matlockite (lead fluorochloride); r²SCAN; net magnetic moment: 0.0 μB/atom
Pt7Sn in Fm-3m, #225; r²SCAN; net magnetic moment: 0.0 μB/atom
Mg7Si8O22(O2) in C2/m; r²SCAN; net magnetic moment: 0.0 μB/atom
LaMg4Ni in Pmma, #51; r²SCAN; net magnetic moment: 0.0 μB/atom
Ba2N (dibarium nitride) in R-3m, #166; rev-vdW-DF2; net magnetic moment: 0.0 μB/atom
betaII-lithium iron silicate; r2SCANh; net magnetic moment: 0.0 μB/atom
Pr3InO in Pm-3m, #221; r2SCAN+rVV10 (remark: 4f moments left out); net magnetic moment: 0.0 μB/atom
MgCd3Te4 in I-42m, #121; r²SCAN; net magnetic moment: 0.0 μB/atom
Sc3Ni2Al4 in P-6, #174; r²SCAN; net magnetic moment: 0.0 μB/atom
PrScO3 (praseodymium scandate) in Pnma, #62; HSE (remark: 4f moments left out); net magnetic moment: 0.0 μB/atom
C5A3 (pentacalcium trialuminate); r2SCAN0; net magnetic moment: 0.0 μB/atom
Hf2Mn3Ge in P63/mmc, #194; r²SCAN; net magnetic moment: 0.0 μB/atom
BaZnO2 (barium zincate) in P3121, #152; B3LYP; net magnetic moment: 0.0 μB/atom
Li2MnCrO4 in C2/m, #12; r²SCAN; net magnetic moment: 0.0 μB/atom
ReP3 in Pnma, #62; r²SCAN; net magnetic moment: 0.0 μB/atom
Cd2SeS in P3m1, #156; HSE06+D3; net magnetic moment: 0.0 μB/atom